First-principles data

Crystal & Functional & Remark & Result \\
\hline
gas-phase electron-impact dissociative ionization RhCl + e⁻ → Rh⁺ + Cl + 2e⁻ & ωB97M-V//ωB97X-D3(BJ) & not checked against measurements; an atom's spin-orbit lowering may be too small & thermochemical threshold energy at 0 K 10.84 eV \\
gas-phase dissociation Ti(C5Me5)(OMe)2 → Ti(C5Me5)(OMe) + OCH3 & r2SCAN-D4//ωB97X-D3(BJ) & not checked against measurements & bond dissociation energy at 0 K 4.45 eV \\